Calculated properties

cubic FeF3 (Pm-3m) by DFT (r2SCAN) → maximum magnetic moment on an individual atom 3.98 Bohr magnetons, μ0M 0.00 T, lowest energy among non-FM spin configurations, referenced to FM -233 meV per magnetic atom [experiment: FeF3 (R-3c): saturation magnetisation 0.004 T (300 K); FeF3 (pyrochlore, Fd-3m): ordered moment 3.32 μB (for Fe, neutron diffraction)]
CsTlHfO3 (P2_1/m) by hybrid DFT (HSE06) → calculated band gap Eg 3.3 eV
Fr2KScBr6 (Fm-3m) by r2SCAN+rVV10 → calculated smallest direct gap 3.71 eV
Na4SrSI4 (Pmmn), compare: mixture by DFT (PBEsol) → PBEsol equilibrium volume 31.27 Å3/atom, PBEsol formation energy -1.413 eV atom⁻¹